- Ni2Pt in C2/m, (100) surface, ending in half a plane of Ni over NiPt: r²SCAN surface energy per unit area 2.26 J m-2